First-principles data

HSE06 hybrid DFT run on Ti7Cr [Cmmm] finished: ΔEf = 0.2 eV per atom
PET-MAD-S 1.6 (machine-learned potential) run on CaScTaIr2 [I-4m2] finished: bulk elastic modulus = 117 GPa
optB88-vdW run on Y3B2 [R-3m] finished: ΔEf = 0.0 eV per atom
optB88-vdW run on Nb2Ni [I4/mcm] finished: average DOS within approximately ±0.2 eV of the Fermi level = 1.232 states/eV per atom
SCAN run on L10 NbIr finished: average DOS within approximately ±0.2 eV of the Fermi level = 0.767 states/eV per atom, ⟨vF⟩ = 6.369 10⁵ m/s
rVV10 run on Hf2TaSe3Te3 [P3m1] finished: mean atomic volume = 27 A^3/atom
HSE06 hybrid DFT run on ZnCd4S4Te [I-4] (remark: without LO-TO splitting) finished: maximum zone-center phonon frequency (no LO-TO splitting) = 290 1/cm
DFT (PBEsol) run on BaIn2 [Imma] finished: direction-averaged Drude plasma frequency = 2.451 eV, directionally averaged resistivity–mean free path product = 50.20 10⁻¹⁶ Ω m²